DFT results

compound	symmetry	case	functional	result
(100) α-LiNbWO$_{6}$ surface	-	7.0 Å thick layer	PBEsol	E$_{vac}$ − E$_{VBM}$ 7.70 eV
(10$\bar{1}$0) ordered InP$_{0.25}$As$_{0.75}$ surface	No. 166	5.7 Å thick layer	HSE06	vacuum work function 4.62 eV